Calculated properties

We ran HSE06 hybrid DFT on Os incorporated on the Ga sublattice (Os(Ga)) in wurtzite GaN (in its lowest form at each charge) (remark: not checked against measurements) and found that its charge-state transition level (2+/+) referenced to the VBM is 1.00 eV, its pressure coefficient of the (+2/+1) transition level relative to the valence band maximum is -9 meV/GPa and its pressure coefficient of the (+2/+1) transition level relative to the conduction band, as depth below the CBM is 47 meV/GPa.
We ran DD-PBE0 on a water molecule added to amorphous indium–gallium oxide (In:Ga = 1:5), either intact or as two hydroxyl groups (at a site beside a void where it rests at charge 0 as two hydroxyls, with O bonded to Ga at 1.97 Å, Ga at 2.12 Å, and O bonded to Ga at 1.93 Å, In at 2.17 Å) (remark: a learned potential made the glass; not checked against measurements, and a related check on crystals missed; one site in one model) and found that its E(2 OH) − E(intact molecule) is -0.21 eV.
When a CuInP2S6-type monolayer of AgSbP2Se6 (relaxed from a polar start, dipole pointing down) is calculated with r2SCAN meta-GGA (remark: not checked against measurements; it has no polar well), the calculated E_g is 1.6 eV.
When gaseous Ca(OH)2 (name: dihydroxocalcium) is calculated with G0W0@ωB97X-D3(BJ)//ωB97X-D3(BJ), the ionization energy of occupied level 1, counted from the highest, degenerate levels grouped is 10.0 eV.
We ran HSE06 on r2SCAN geometries on interstitial Be at the Ga core of the 90° Shockley partial in GaAs (space group F-43m) (Burgers vector 1/6⟨112⟩, line along ⟨110⟩, glide plane (111), core structure: glide set, with the double-period reconstruction, one defect per 16.0 Å of line) (remark: not checked against measurements) and found that its equilibrium charge state q at the dislocation core for E_F = E_VBM + E_g/2 is 2 e, its lowest-formation-energy charge state in the bulk crystal, E_F at midgap is 2 e and its charge transition level ε(+2/0) in the bulk, relative to the VBM is 0.76 eV.
We ran r2SCAN molecular dynamics on one impact of a neutral 50 eV Ar atom on clean Si0.5Ge0.5(100) with the p(2×2) buckled-dimer reconstruction (incident at 55° from the normal, on a line that passes 1.65 Å from Ge at the top and 1.99 Å from Ge 1.5 Å below the top, slab at 0 K, depths below the host's highest atom, negative above it) (remark: one trajectory, not a mean) and found that its instantaneous separation r between the projectile and its nearest neighbour at 121.2 fs is 4.32 Å.
We ran r2SCAN molecular dynamics on one impact of a neutral 25 eV Kr atom on amorphous SiO2 covered with Si-CH3 at 4.1 per 100 Å² (incident along the normal, aimed at a point 0.1 Å from the highest Si atom, on a line that passes 1.28 Å from H 1.7 Å above the top and 1.40 Å from C 0.8 Å above the top, slab at 0 K, depths below the host's highest atom, negative above it) (remark: the total energy wasn't well conserved; one trajectory, not a mean; a learned potential made the glass) and found that its kinetic energy of the projectile at t = 50.8 fs is 7.46 eV, its kinetic energy of the projectile at t = 82.3 fs is 0.32 eV, its kinetic energy of the projectile at t = 163.6 fs is 1.21 eV, its kinetic energy of the projectile at t = 199.9 fs is 1.31 eV, its kinetic energy of the projectile at t = 234.9 fs is 1.37 eV and its kinetic energy of the projectile at t = 302.2 fs is 1.41 eV.
We ran r2SCAN+rVV10 on an N atom (bonded to 2 C and Zr, and to Si of the surface; one of 3 alike) of intact adsorbed Zr(NEtMe)4 on clean (0001) surface of β-Si3N4 (coverage 0.67 per nm²) (remark: the surface is metastable, as it has a lower form; partly dissociated, with a bond stretched by over 18%) and found that its smallest bond length d(N–C) is 1.49 Å, its largest bond length d(N–C) is 1.50 Å, its N–Zr bond length is 2.52 Å, its adsorbate–substrate bond distance d(N–Si) is 1.82 Å and its vertical offset Δz from the highest non-H atom of the pre-adsorption surface is 1.4 Å.